{"compound": "SrMnGa₃ intermetallic", "space_group": "Pm3̄m, no. 221", "method": "r2SCAN", "remark": "metallic, and in good metals electrons carry most of the heat", "Pugh's ratio B/G": 1.54, "compressional wave velocity [km/s]": 4.42, "transverse elastic wave velocity v_t [km/s]": 2.61, "average speed of sound [km/s]": 2.89, "Debye temperature [K]": 311, "minimum lattice thermal conductivity [W/m·K]": 0.70}
{"compound": "NH₄VO₃", "space_group": "Pbcm, no. 57", "method": "r2SCAN+rVV10", "V quadrupolar coupling magnitude [MHz]": 3.58, "frequency of the uppermost V NQR line [MHz]": 0.728}
{"compound": "barium lanthanum ruthenium oxide Ba₃LaRu₂O₉", "space_group": "P6₃/mmc, no. 194", "method": "r2SCAN", "average QTAIM charge of Ba [e]": 1.61, "average QTAIM charge of La [e]": 2.09, "average QTAIM charge of Ru [e]": 1.94, "average QTAIM charge of O [e]": -1.20}
{"compound": "Zn3Al24O40", "space_group": "Cm", "method": "HSE06", "theoretical energy gap [eV]": 0.00}